Simulation summary

beta-Ga2O3, interstitial H paired with O-site C, charge 0, spin 1/2, on the O site with 3 Ga at a mean 1.91 Å, about Cs symmetry, nucleus: Ga with 3 O at 1.84 to 1.88 Å and 1 C at 1.91 Å, 1.91 Å from the atom with the most spin | HSE (remark: this charge is never the stable one; the isotropic part lacks core polarization) | ⁶⁹Ga A-tensor eigenvalue of least magnitude -141 MHz | intermediate-magnitude principal value of the ⁶⁹Ga hyperfine tensor -149 MHz | largest-magnitude principal value of the ⁶⁹Ga hyperfine tensor -153 MHz
α-GaN, Ga vacancy paired with Ga-site Sn, charge -1, spin 1/2, about C1 symmetry, nucleus: Ga with 4 N at 1.92 to 1.96 Å, 1.92 Å from the atom with the most spin, the higher in isotropic coupling's size of 2 such | HSE (remark: the isotropic part lacks core polarization) | ⁶⁹Ga A-tensor eigenvalue of least magnitude -103 MHz | intermediate-magnitude principal value of the ⁶⁹Ga hyperfine tensor -106 MHz | largest-magnitude principal value of the ⁶⁹Ga hyperfine tensor -107 MHz